Simulation summary

crystal  symmetry  functional  remark  mixing enthalpy with respect to Cmmm Sr₃ZrSn₂O₉ and Cmmm Sr₃ZrHf₂O₉ [meV atom⁻¹]
Sr3ZrHfSnO9  Amm2  PBEsol  doubtful: the cell and its end members may not have kept one structure  -6.086